DFT results

potassium manganese indium bromide K<sub>3</sub>MnIn<sub>3</sub>Br<sub>8</sub> (R-3m)
functional: r2SCAN+U+rVV10
net spin moment: 0.33 Bohr magnetons per atom

KCu2H3S2O10 (C2/m)
functional: DFT-r2SCAN
net spin moment: 0.00 Bohr magnetons per atom

Sr8PtIn2 (C2/m)
functional: DFT-r2SCAN
net spin moment: 0.05 Bohr magnetons per atom

cesium thallium calcium bromide Cs<sub>3</sub>TlCa<sub>2</sub>Br<sub>9</sub> (P-3m1)
functional: r2SCAN+rVV10
net spin moment: 0.00 Bohr magnetons per atom

Co-Rh-Zn compound CoRh<sub>2</sub>Zn (Fm-3m)
functional: DFT-r2SCAN
net spin moment: 0.96 Bohr magnetons per atom

Ni-Rh-Zn compound Ni<sub>6</sub>RhZn<sub>2</sub> (C2/m)
functional: DFT-r2SCAN
net spin moment: 0.40 Bohr magnetons per atom

manganese iridium germanide MnIrGe<sub>2</sub> (P2<sub>1</sub>)
functional: DFT-r2SCAN
net spin moment: 0.00 Bohr magnetons per atom

Ca3UPu2N6 (C2/m)
functional: DFT-r2SCAN
net spin moment: 0.83 Bohr magnetons per atom